DFT results

hexagonal Ba3OsON4 (P63mc)
functional: DFT-r2SCAN
V/N: 19.0 Å3/atom

cubic double perovskite Ba2MgOsO6
functional: DFT-r2SCAN
density: 7.39 g/cc
E_coh: 5.54 eV per atom
density of states at the Fermi level: 0.48 per eV per atom

Y2NiO4 (I4/mmm)
functional: DFT-r2SCAN
largest site-resolved magnetic moment: 1.48 Bohr magnetons
volume magnetization μ0M: 0.00 T
energy of the lowest non-ferromagnetic order relative to the ferromagnetic state: -248 meV per magnetic atom

tetragonal KZr2As2 (I4/mmm)
functional: DFT-r2SCAN
formation energy from the elements: -0.85 eV per atom

triclinic RbK3ZnO3 (P1)
functional: DFT-PBEsol
density: 3.15 g/cc

monoclinic Sr2Bi2O2Se3 (C2/m)
functional: DD-r2SCANH with spin-orbit coupling
calculated bandgap energy: 1.44 eV

orthorhombic RbW2I2Br5 (Fdd2)
functional: r2SCAN+U
V/N: 34.7 Å3/atom

tetragonal magnesium gallium sulfide (MgGa2S4) (I-4)
functional: DFT-HSE06
calculated min. direct gap: 3.97 eV

trigonal TiNbSe2 (P-3m1)
functional: DFT-r2SCAN
V/N: 17.4 Å3/atom

rhombohedral HoMgHO2 (R3m)
functional: DFT-r2SCAN
remark: 4f moments left out
net spin moment: 0.00 μB per atom

orthorhombic Eu3O4Br (Cmcm)
functional: r2SCAN+rVV10
net spin moment: 2.25 μB per atom

monoclinic Cs2TlSrBr5 (P21)
functional: DFT-r2SCAN
net spin moment: 0.00 μB per atom